First-principles data

Ir11Rh12Tb8Ba4 (space group P2/m) by r²SCAN → γ (most stable face and termination) 0.27 J/m²
GaEu3O (space group Imma) by r²SCAN → crystallographic density Dx 7.43 g/cm³, E_hull (compound itself excluded from the hull) -15 meV per atom, E_coh 3.92 eV/atom, DOS at the Fermi level 1.26 per eV per atom
TiO2 (space group C2/m) by r²SCAN+U → incompressibility 150 GPa; vs expt.: TiO2 (phase not stated): bulk modulus = 214 GPa (adiabatic)
orthorhombic OsB2 (space group Pmmn), (010) surface by r²SCAN+rVV10 → work function 5.31 eV